Calculated properties

Calculations on monoclinic Ca2Ni3PdGe2P2 in #5 (in the Ca2PdRh3Ge2P2 lattice) with DFT-r2SCAN yield an average DOS within approximately ±0.2 eV of the Fermi level of 0.559 states/eV per atom.
Calculations on orthorhombic Ni7AgIn4 in #44 (external pressure of 2.5 GPa) with DFT-r2SCAN yield a lattice parameter a of 4.309 Å, a lattice parameter b of 10.50 Å, a cell length c of 7.485 Å, a mass density of 9.592 g/cm^3, a mean nearest-neighbour (NN) spacing of 2.500 Å and a shortest bond length from Ni to its first coordination sphere of 2.400 Å.